Task: estimate the r2SCAN meta-GGA result for Pa2N2Po in No. 139.
Answer: reflectance (450 nm) 36 %, reflectance (550 nm) 34 %, reflectance (633 nm) 31 % and reflectance (650 nm) 31 %

Q: What does r2SCAN meta-GGA give for Ga2Cd3AgY3 in No. 189?
A: The reflectance (450 nm) is 56 %, the reflectance (550 nm) is 54 %, the reflectance (633 nm) is 52 % and the reflectance (650 nm) is 52 %.

Q: What does r2SCAN meta-GGA give for AgPd12Mg3 in No. 123?
A: The reflectance (450 nm) is 62 %, the reflectance (550 nm) is 59 %, the reflectance (633 nm) is 63 % and the reflectance (650 nm) is 64 %.

Task: estimate the r2SCAN meta-GGA result for Pd3Mg2Sc3 in No. 71.
Answer: reflectance (450 nm) 32 %, reflectance (550 nm) 53 %, reflectance (633 nm) 65 % and reflectance (650 nm) 67 %

Q: What does r2SCAN meta-GGA give for In2Zn2Ca3 in No. 65?
A: The reflectance (450 nm) is 57 %, the reflectance (550 nm) is 59 %, the reflectance (633 nm) is 69 % and the reflectance (650 nm) is 70 %.

Task: estimate the r2SCAN meta-GGA result for BaAuSn2Ge in I4mm.
Answer: reflectance (450 nm) 58 %, reflectance (550 nm) 60 %, reflectance (633 nm) 58 % and reflectance (650 nm) 57 %

Q: What does r2SCAN+rVV10 give for PdBa2As2 in No. 12?
A: The reflectance (450 nm) is 37 %, the reflectance (550 nm) is 35 %, the reflectance (633 nm) is 36 % and the reflectance (650 nm) is 36 %.

Task: estimate the r2SCAN meta-GGA result for SnV6P in No. 200.
Answer: reflectance (450 nm) 56 %, reflectance (550 nm) 58 %, reflectance (633 nm) 63 % and reflectance (650 nm) 63 %

Task: estimate the r2SCAN meta-GGA result for RuSc2Ge2 in No. 127.
Answer: reflectance (450 nm) 47 %, reflectance (550 nm) 44 %, reflectance (633 nm) 48 % and reflectance (650 nm) 48 %

Q: What does r2SCAN meta-GGA give for ZnCuYLa in No. 216?
A: The reflectance (450 nm) is 48 %, the reflectance (550 nm) is 47 %, the reflectance (633 nm) is 52 % and the reflectance (650 nm) is 54 %.

Q: What does r2SCAN+U give for PdCoBiO6 in No. 163?
A: The reflectance (450 nm) is 29 %, the reflectance (550 nm) is 25 %, the reflectance (633 nm) is 23 % and the reflectance (650 nm) is 26 %.

Q: What does r2SCAN meta-GGA give for Sn8IrCa2 in No. 123?
A: The reflectance (450 nm) is 64 %, the reflectance (550 nm) is 70 %, the reflectance (633 nm) is 71 % and the reflectance (650 nm) is 71 %.